Calculated properties

We ran r2SCAN+rVV10 on the 2D heterostructure GeI2/BiTeI and found that its Eb is 10.0 meV Å⁻², its d_int is 3.73 Å and its interface dipole barrier is -0.0293 eV.
We ran r2SCAN+rVV10 on YOBr on BiITe and found that its Eb is 10.3 meV Å⁻², its d_int is 3.67 Å and its interface dipole barrier is -0.0691 eV.
We ran r2SCAN+rVV10 on the 2D heterostructure PbO/GaS and found that its Eb is 10.6 meV Å⁻², its d_int is 3.67 Å and its interface dipole barrier is -0.0103 eV.
We ran r2SCAN+rVV10 on Ca(OH)2 on PdSe2 and found that its Eb is 12.3 meV Å⁻², its d_int is 2.29 Å and its interface dipole barrier is -0.220 eV.
We ran r2SCAN+rVV10 on PtTeSe on ZrS2 and found that its Eb is 14.5 meV Å⁻², its d_int is 3.31 Å and its interface dipole barrier is -0.0644 eV.
When the 2D heterostructure PtSSe/PtTe2 is calculated with r2SCAN+rVV10, the Eb is 14.6 meV Å⁻², the d_int is 3.59 Å and the interface dipole barrier is 0.0548 eV.
When the 2D heterostructure WSSe/PtSeS is calculated with r2SCAN+rVV10, the Eb is 16.4 meV Å⁻², the d_int is 3.44 Å and the interface dipole barrier is -0.161 eV.
We ran r2SCAN+rVV10 on the 2D heterostructure Mo0.25W0.75Se2/WSSe and found that its Eb is 17.7 meV Å⁻², its d_int is 3.53 Å and its interface dipole barrier is 0.0284 eV.
When the 2D heterostructure SnO/HfSSe is calculated with r2SCAN+rVV10, the Eb is 12.0 meV Å⁻², the d_int is 3.80 Å and the interface dipole barrier is -0.161 eV.
We ran r2SCAN+rVV10 on the 2D heterostructure GaS/ZnPS3 and found that its Eb is 13.3 meV Å⁻², its d_int is 3.51 Å and its interface dipole barrier is -0.0158 eV.
We ran r2SCAN+rVV10 on the 2D heterostructure BiTeBr/InSe and found that its Eb is 10.3 meV Å⁻², its d_int is 3.45 Å and its interface dipole barrier is 0.0125 eV.
When the 2D heterostructure YOBr/WSi2N4 is calculated with r2SCAN+rVV10, the Eb is 15.2 meV Å⁻², the d_int is 3.40 Å and the interface dipole barrier is 0.00443 eV.
When ZrNCl on BiI3 is calculated with r2SCAN+rVV10, the Eb is 9.98 meV Å⁻², the d_int is 3.58 Å and the interface dipole barrier is -0.0296 eV.
When the 2D heterostructure HfSSe/WS2 is calculated with r2SCAN+rVV10, the Eb is 15.8 meV Å⁻², the d_int is 3.43 Å and the interface dipole barrier is 0.0283 eV.
We ran r2SCAN+rVV10 on the 2D heterostructure phosphorene/SiH and found that its Eb is 10.3 meV Å⁻², its d_int is 2.70 Å and its interface dipole barrier is 0.0293 eV.